Calculated properties

When monoclinic CsRbAs$_2$F$_8$ (space group C2) is calculated with SevenNet-l3i5+D3(BJ) (machine-learned potential), the E$_f$ is -2.50 eV per atom.

We ran MACE-MPA-0 (machine-learned potential) on tetragonal BaAu$_2$Sn$_2$ (space group I4/mmm) ([110]–[001] shear strain: +1.5%) and found that its strain energy E$_s$ is 0.432 meV atom⁻¹ and its shear stress is 0.337 GPa.

We ran GGA-PBEsol on rhombohedral K$_3$RbZnAs$_2$ (space group R3m) and found that its Debye temperature from elastic wave velocities is 169.8 K.

When cubic Cs$_2$PbZnF$_6$ (space group Fm$\bar{3}$m) (lattice fixed to that of Rb$_2$PbZnF$_6$) is calculated with r²SCAN, the frequency of the lowest Γ-point optical mode (negative values denote imaginary frequencies) is 78.01 cm⁻¹, the mean high-frequency relative permittivity is 2.782, the isotropically averaged refractive index n(λ → ∞) is 1.668 and the birefringence n$_∥$ − n$_⊥$ relative to the optic axis is 0.000.